Computed values

α-cristobalite SiO$_{2}$(101) with a single-silanol density of 4.9 nm⁻², band of the bend of OH bonded to Si (mixed with the bend of OH bonded to Ge; the highest in wavenumber of 3 such; one mode per cell) at the reacting site before the step Ge-O-H* + Hf(NMe2)4 → Ge-O-Hf(NMe2)3* + HNMe2 (earlier: GeCl4 binds at O-H and loses Cl as HCl, then H2O replaces the grafted group's Cl with OH, releasing HCl (three times)), in-plane cell area of 1.6 nm² by r2SCAN+rVV10 (remark: not checked against measurements) → infrared intensity (per cell, field normal to the surface) 20 km/mol
β-Si$_{3}$N$_{4}$(0001) slab covered with 6.0 Cl/nm² and 6.0 NH/nm², etch step (*N)2SiCl2 + HF(g) → (*N)SiCl2F + *NH (HF breaking the Si-N back bond; once the site has reacted with 1 HCl; the site also has a dative bond to *NH2), simulation cell of 1.50 nm² by r2SCAN+rVV10 (remark: this method missed its lab check on barriers; a barrierless path may exist; includes the relief of any strain from the step before; other bonds change too) → reverse barrier 2.46 eV
the gas-phase protolysis WO(NH2)F3 + NH3 → WO(NH2)2F2 + HF by collision-limit rate theory on r2SCAN-D4//ωB97X-D3(BJ) (remark: the same calculation in ωB97M-V missed its lab check on rates; no saddle was found, and the real rate may be far lower) → log10 of an upper bound on the rate constant in cm³ molecule⁻¹ s⁻¹ (100 °C, high-pressure limit) -17.2, log10 of an upper bound on the rate constant in cm³ molecule⁻¹ s⁻¹ (200 °C, high-pressure limit) -15.6, log10 of an upper bound on the rate constant in cm³ molecule⁻¹ s⁻¹ (300 °C, high-pressure limit) -14.6, log10 of an upper bound on the rate constant in cm³ molecule⁻¹ s⁻¹ (400 °C, high-pressure limit) -13.8
diffusion of the pair of substitutional Al and a vacancy on Si sites along the (113) twin boundary in C54 TiSi2, axes ordered a < b < c by PBEsol (remark: not checked against measurements) → segregation energy from the same defect in bulk TiSi2 (negative if bound) -2.61 eV
β-phase Ga$_{2}$O$_{3}$ (010) facet with a hydroxyl layer of 5.8 terminally bound and 5.8 bridge-bonded OH per nm², Zn atom (bonded to 4 O of the surface) of the adsorbed product of the step O-H* + O-ZnEt* → (O)2Zn* + C2H6 (earlier: ZnEt2 binds at O-H and loses Et as C2H6), θ = 0.73 nm⁻² by PBEsol ΔSCF on r2SCAN+rVV10 geometries (remark: its lab check passed, but had no case like this; its calibration, in a metal, may not carry over; the product may have lower forms) → core-level Zn 2p3/2 binding energy (from the vacuum level of the adsorbate-free surface, calibrated to one measured line) 1026.90 eV
α-GaN, Cd–vacancy complex (CdGa–VN), charge +1, spin 1/2, about Cs symmetry, nucleus: Cd with 3 N at 2.17 to 2.18 Å, part of the defect and with the most spin by DD-PBE0 on HSE06 geometries (remark: this charge is never the stable one; the isotropic part lacks core polarization) → isotropic ¹¹¹Cd hyperfine coupling a -379 MHz, axial ¹¹¹Cd hyperfine coupling b (A∥ = a + 2b) -55.4 MHz
rutile GeO2 (P42/mnm), vacancy of Ge, net spin 2 μB at charge -2 and 1 μB at charge -3 by r2SCAN (remark: such values missed their lab check) → relaxation energy (charge -2, from the geometry of charge -3) 0.55 eV, Huang Rhys factor (charge -2, from the geometry of charge -3) 10, effective phonon energy (charge -2, along the -2/-3 configuration coordinate) 32 meV, relaxation energy (charge -3, from the geometry of charge -2) 0.69 eV, Huang Rhys factor (charge -3, from the geometry of charge -2) 14, effective phonon energy (charge -3, along the -2/-3 configuration coordinate) 34 meV
SiC (P6$_{3}$mc, No. 186), N interstitial at the Si-core 90° basal Shockley partial dislocation, 4H polytype, Burgers vector 1/3⟨1-100⟩, line along ⟨11-20⟩, glide plane (0001), core structure: glide set, with the double-period reconstruction, one defect per 12.3 Å of line by r2SCAN (remark: not checked against measurements) → transition level above the bulk valence band (+1/-1, at the core) 1.59 eV, transition level above the bulk valence band (+3/+1, in the bulk) 0.36 eV, transition level above the bulk valence band (+1/0, in the bulk) 0.58 eV, transition level above the bulk valence band (0/-1, in the bulk) 1.67 eV
amorphous La$_{2}$Si$_{2}$O$_{7}$ network, reaction Si-O + CH3OH → Si-OCH3 + H-O of one molecule with one Si-O bond, one bond chosen as representative, 1.66 Å long, coordination 4 O at the attacked Si and 2 Si at the leaving O, angle at that O 118° by r2SCAN+rVV10 (remark: barely checked against measurements; a learned potential made the glass; other bonds change too; probably about 0.2 eV too low, to judge by coupled cluster on molecules; the search is unsure in glasses with a metal; includes the molecule's move from another atom, where it may react more easily) → activation barrier (from the molecule's lowest state beside the bond) 1.25 eV
double S vacancy, one on each face, in free-standing puckered 1L SnS by HSE06 (remark: a charge is only barely stable; such values missed their lab check) → transition level above valence band (0/-1) 1.63 eV, transition level below conduction band (0/-1) 0.60 eV, transition level relative to the vacuum level (0/-1) -3.58 eV
NF$_{3}$ on pristine hexagonal wurtzite ZnO(10-10), non-dissociative adsorption, θ = 0.75 nm⁻² by rev-vdW-DF2//r2SCAN+rVV10 (remark: not checked against measurements; at best metastable, as a reacted form is lower in r2SCAN+rVV10) → adsorption energy (negative if bound) -0.26 eV
gaseous TiCl3(dmp), name: trichloro(3-dimethylaminopropyl)titanium by ωB97M-V//ωB97X-D3(BJ) (remark: the ion is at best metastable) → change in the cation's energy on relaxing from the neutral's geometry -1.23 eV
monoclinic ZrO$_{2}$, F–Ti complex (FO–TiZr), charge -1, spin 1, on the O site with 3 Zr at a mean 2.09 Å, about C1 symmetry, nucleus: Ti with 6 O at 2.14 to 2.29 Å and 1 F at 2.20 Å, part of the defect and with the most spin by r2SCAN on HSE06 geometries (remark: transition-metal guests' couplings missed their lab check; much of the isotropic part may be the PAW potential's error; the orbital term is left out, and may be large; in a test radical the isotropic part was over 25% off the all-electron value) → isotropic ⁴⁷Ti hyperfine coupling a 19.5 MHz
ligand redistribution WH$_{3}$Cl$_{3}$(g) + SiH$_{4}$(g) → WH$_{4}$Cl$_{2}$(g) + SiH$_{3}$Cl(g) by ωB97X-D3(BJ) → W-H distance (new bond in the first product) 1.67 Å, W-H Mayer bond order (new bond in the first product) 0.90, Hirshfeld charge on the W in the first product 0.42 e, Si-Cl distance (new bond in the second product) 2.05 Å, Si-Cl Mayer bond order (new bond in the second product) 1.13, Hirshfeld charge on the Si in the second product 0.34 e
w-AlN, S–Ti complex (SN–TiAl), spin-1/2 center with charge +1, near-Cs symmetry by PBEsol on HSE06 geometries → net spin on all the Al atoms 0.11 electrons, net spin on all the N atoms 0.11 electrons, net spin on all the S atoms 0.04 electrons, net spin on all the Ti atoms 0.74 electrons
CuAl$_{2}$ (I4/mcm, No. 140), S at a vacancy of Al near Al on Cu's site by PBEsol (remark: not checked against measurements) → formation energy relative to that of S on Cu's site -0.27 eV